formula, space group, case, theory, remark, result
anatase (TiO₂), -, "Ti monovacancy, overall spin moment 1 μB when the defect charge is -3, 0 μB when it is -4", HSE, one charge is never the lowest (negative U); the host also self-traps holes; such energies were too low in their lab check, vertical photoionization energy for hole emission from charge state -3 2.79 eV
wurtzite GaN, P63mc, "Mn on Ga's site next to a vacancy of N, net spin 5 μB at charge 0 and 4 μB at charge -1", HSE, such energies were too low in their lab check, vertical photoionization energy for electron emission from charge state -1 0.86 eV; vertical emission energy for recombination of a valence band hole with the defect in charge state -1 2.35 eV